{"formula": "bare non-crystalline Al2O3", "case": "surface Al atom (bonded to 3 O, and to Cl of the adsorbate; 0.2 Å below the adsorbate-free surface's top heavy atom) beside intact adsorbed AlCl3, coverage 0.90 per nm²", "xc": "HSE06 ΔSCF on r²SCAN+rVV10 geometries", "remark": "its lab check passed, but had no case like this; one small patch, and a learned potential made the glass; partly dissociated, with a bond stretched by over 18%; a bond of the surface opens", "Al 2p3/2 core-level shift with respect to the substrate line [eV]": 0.48}
{"formula": "AlN (0001) face with adsorbed fluorine (F/top-layer Al atomic ratio = 0.75)", "case": "surface Al atom (bonded to 3 N, and to Br of the adsorbate; 1.7 Å below the adsorbate-free surface's top heavy atom) beside reacted HBr (split into Br (on Al) and H (on F)), coverage 1.00 per nm²", "xc": "HSE06 ΔSCF on r²SCAN+rVV10 geometries", "remark": "its lab check passed, but had no case like this; the slab has an unscreened polarization field; the slab's own field lowers the top's lines by roughly 0.55 eV against the substrate's; other products may be lower", "Al 2p3/2 core-level shift with respect to the substrate line [eV]": 0.26}